First-principles data

1. Ca2HfTiO6 [I4/m]: WC (remark: doubtful: it includes the strain energy of another functional's geometry) formation energy -3.28 eV per atom
2. ZnNiCoZr [F222]: r²SCAN formation energy -0.28 eV per atom
3. Hf3Ba4Te10 [I4/mmm]: PET-MAD-S 1.6 (machine-learned potential) formation energy -1.42 eV per atom
4. Rh5Cr [Cmmm]: MACE-MPA-0 (machine-learned potential) formation energy -0.09 eV per atom